{"compound": "InGa₃Al₂N₆", "space_group": "Cm", "method": "r2SCAN", "mean electron mass [m_e]": 0.20}
{"compound": "CaMg₂Bi₂", "space_group": "P3̄m1", "method": "PBE+D3", "mean electron mass [m_e]": 0.04}
{"compound": "BiPb2TaO6", "space_group": "Pmm2", "method": "r2SCAN", "mean electron mass [m_e]": 0.57}
{"compound": "LuGa₂AlS₆", "space_group": "R3", "system": "+3% (0001) biaxial strain", "method": "PBEsol", "mean electron mass [m_e]": 0.19}
{"compound": "silica (SiO₂)", "space_group": "I4/mmm", "system": "6 GPa", "method": "PBE+D3", "mean electron mass [m_e]": 1.28, "measured": "SiO2 (amorphous): electron mass = 0.5 m_e (film, tunnelling effective mass, thermally grown thin oxide, Fowler-Nordheim tunnelling)"}
{"compound": "WMo3S8", "space_group": "Imm2", "system": "-1% biaxial strain in the (010) plane", "method": "vdW-DF-C09", "remark": "doubtful", "mean electron mass [m_e]": 0.54}
{"compound": "In4Al3P3As4", "space_group": "R3m", "method": "r2SCAN", "mean electron mass [m_e]": 0.09}
{"compound": "SrSc2TiO6", "space_group": "R32", "method": "PBE", "mean electron mass [m_e]": 1.12}
{"compound": "ordered Hf₀.₂₅Zr₀.₇₅O₂", "space_group": "I4/mmm", "method": "r2SCAN", "mean electron mass [m_e]": 0.90}
{"compound": "ordered In₀.₅Al₀.₅N", "space_group": "P3m1", "system": "uniaxial strain ∥ [0001]: -3%", "method": "LDA", "mean electron mass [m_e]": 0.16}
{"compound": "titanium orthosilicate (TiSiO₄)", "space_group": "P321", "method": "r2SCAN", "mean electron mass [m_e]": 2.44}
{"compound": "InAlS3", "space_group": "R3c", "system": "+2% biaxial strain in the (0001) plane", "method": "PBEsol", "mean electron mass [m_e]": 0.13}
{"compound": "BaCaTi₂O₆", "space_group": "Pm", "system": "4 GPa", "method": "PBEsol", "mean electron mass [m_e]": 0.60}
{"compound": "GeSi₂", "space_group": "P3̄m1", "system": "uniaxial strain ∥ [11̄00]: -1.2%", "method": "rSCAN", "remark": "doubtful: the k-points may have missed a band edge, or a crossing of bands", "mean electron mass [m_e]": 0.27}
{"compound": "ordered Mg₀.₂Zn₀.₈O", "space_group": "I4̄m2", "system": "7.5 GPa", "method": "SCAN", "mean electron mass [m_e]": 0.24}
{"compound": "GaYN₂", "space_group": "P3m1", "method": "PBE", "mean electron mass [m_e]": 0.13}
{"compound": "Al₃Hf₂C₂N₃", "space_group": "Imm2", "method": "LAK", "mean electron mass [m_e]": 0.39}
{"compound": "SrAl₂Se₄", "space_group": "Cccm", "system": "constrained to the SrGa₂Se₄ lattice", "method": "PBEsol+D3(BJ)", "mean electron mass [m_e]": 0.21}
{"compound": "Hf₅SiN₈", "space_group": "R3̄m", "method": "PBE", "mean electron mass [m_e]": 0.33}
{"compound": "YCl3", "system": "sheet", "method": "r2SCAN", "mean electron mass [m_e]": 1.89}
{"compound": "YIn₂AlN₄", "space_group": "Pm", "method": "LAK", "mean electron mass [m_e]": 0.19}
{"compound": "YAl2GaN4", "space_group": "Cmmm", "system": "+3% biaxial strain in the (010) plane", "method": "PBE", "mean electron mass [m_e]": 0.19}
{"compound": "Al₂GaAs₃", "space_group": "I4̄m2", "method": "PBE", "mean electron mass [m_e]": 0.08}
{"compound": "gallium niobate (GaNbO₄)", "space_group": "P2₁/c", "method": "PBEsol", "remark": "doubtful", "mean electron mass [m_e]": 1.21}
{"compound": "Cs₂HfWCl₆", "space_group": "P3̄m1", "method": "PBE", "mean electron mass [m_e]": 0.12}
{"compound": "CdBeSSe", "space_group": "Pmm2", "method": "r2SCAN", "mean electron mass [m_e]": 0.21}
{"compound": "CdPbO₂", "system": "two-dimensional crystal, -2% in-plane biaxial strain", "method": "PBEsol", "mean electron mass [m_e]": 0.80}
{"compound": "defect chalcopyrite zinc thiogallate", "space_group": "I4̄", "system": "under biaxial strain of +2% in the (001) plane, other dimensions fixed", "method": "PBEsol", "mean electron mass [m_e]": 0.21}
{"compound": "germanium disulfide (GeS₂)", "space_group": "Ibam", "system": "-1.2% (001) biaxial strain", "method": "SCAN", "mean electron mass [m_e]": 0.61}
{"compound": "β-silicon carbide", "method": "LDA", "mean electron mass [m_e]": 0.29, "measured": "electron mass = 0.32 m_e (3C, conductivity)"}
{"compound": "BiSbS3", "space_group": "Cm", "system": "on the lattice of BiSbSe3", "method": "PBE+D3(BJ)", "mean electron mass [m_e]": 0.28}
{"compound": "Ga₃P₂N", "space_group": "Cmc2₁", "method": "LDA", "mean electron mass [m_e]": 0.35}